Computed values

## gas-phase protolysis Co(acac)2 + HN(CH3)2 → Co(N(CH3)2)(acac) + Hacac, Hacac: acetylacetone (enol), acac: acetylacetonate
collision-limit rate theory on ωB97M-V//ωB97X-D3(BJ) results
remark: this method missed its lab check on rates; no saddle was found, and the real rate may be far lower
log10 of an upper bound on the reaction probability per collision (100 °C, high-pressure limit): -20.4
log10 of an upper bound on the reaction probability per collision (200 °C, high-pressure limit): -15.7
log10 of an upper bound on the reaction probability per collision (300 °C, high-pressure limit): -12.7
log10 of an upper bound on the reaction probability per collision (400 °C, high-pressure limit): -10.6

## homogeneous gas reaction in which TiHCl<sub>3</sub> and AlH<sub>3</sub> swap ligands to yield TiH<sub>2</sub>Cl<sub>2</sub> and AlH<sub>2</sub>Cl
collision-limit rate theory on ωB97M-V//ωB97X-D3(BJ) results
remark: not checked against measurements; no saddle was found, and the real rate may be far lower
log10 of an upper bound on the reaction probability per collision (100 °C, high-pressure limit): -2.6
log10 of an upper bound on the reaction probability per collision (200 °C, high-pressure limit): -1.8
log10 of an upper bound on the reaction probability per collision (300 °C, high-pressure limit): -1.3
log10 of an upper bound on the reaction probability per collision (400 °C, high-pressure limit): -1.0